{"compound": "TaTe2(20-1) grown on La4Ti3O12(01-12)", "method": "r²SCAN+rVV10", "shortest film–substrate distance [Å]": 3.04, "interfacial dipole [eV]": 0.658}
{"compound": "Pt2Si(101) grown on La2Si2O7(001)", "method": "r²SCAN+rVV10", "shortest film–substrate distance [Å]": 2.17, "interfacial dipole [eV]": 0.332}